Simulation summary

BaIn4Sb2 (C2/m) was studied in LDA, where its density of states within about 0.2 eV of the Fermi energy equals 0.300 states/eV per atom.
Within r2SCAN, PdSe₄Sn (P2₁/c, No. 14) (remark: doubtful: it includes the strain energy of another functional's geometry) is found to have a total energy with respect to the C2/m structure of 154.4 meV/atom.
CuH₃K (P6₃/mmc, No. 194) was studied in r2SCAN, where its elastic stiffness c33 equals 166.3 GPa, its elastic stiffness c44 equals 10.85 GPa, its Poisson's ratio (Hill) equals 0.239, its polycrystalline P-wave velocity equals 4.533 km/s, its aggregate shear-wave velocity VS equals 2.655 km/s and its Debye temperature from elastic constants equals 374.5 K.
Within r2SCAN, SnSi5 (R32) is found to have a D_calc of 3.247 g/cm^3, a nearest-neighbor distance averaged over all atoms of 2.395 Å, a lattice parameter a of 6.851 Å, a unit cell dimension c of 19.56 Å and an average Sn-site bond length (4 nearest neighbors) of 2.602 Å.
ordered ZrRu₂Sn₀.₂₅Ge₀.₇₅ (Pm3̄m, No. 221) was studied in PET-OMat-S (machine-learned potential), where its shear modulus (VRH average) equals 97.12 GPa, its isotropic Young's modulus in the Voigt–Reuss–Hill (VRH) scheme equals 250.6 GPa, its elastic stiffness c11 equals 347.7 GPa, its elastic stiffness c12 equals 124.7 GPa, its elastic stiffness c44 equals 88.55 GPa and its Poisson's ratio (Hill) equals 0.290.
AgPd₂Zn (P4/mmm, No. 123) (initial space group P4/mmm) was studied in HSE06, where its B0 equals 130 GPa.
Within r²SCAN+rVV10, Al₄Fe₃Mn (P4/mmm, No. 123) (remark: doubtful: the cells may be in different spin or electronic states, so their differences needn't come from the stated change) is found to have a net magnetization of 0.58 μB/atom.
Within r²SCAN+D3(BJ), C₈H₁₄O₄ (P1, No. 1) (under biaxial strain of +0.5% in the (010) plane) (remark: doubtful) is found to have a me* of 6.52 m0.
Co₆FeMn (Cmmm, No. 65) was studied in MEAM (force field), where its cell volume per atom equals 11.3 Å³ per atom.
Within PBE0, O₈Sb₂Sr₃ (R3̄m, No. 166) is found to have a calculated minimum direct band gap of 5.179 eV.
Within r2SCAN, BaCu₂SiTe₄ (I222, No. 23) is found to have a formation enthalpy of -0.57 eV atom⁻¹.
Within evGW@r²SCAN, Pb3Cd2S2Te3 (Cm) is found to have a calculated band gap of 0.63 eV.